Computed values

According to Stillinger-Weber (force field), HgZnSTe (space group R3m) (remark: without LO-TO splitting) has a highest Γ-point phonon frequency of 400 1/cm.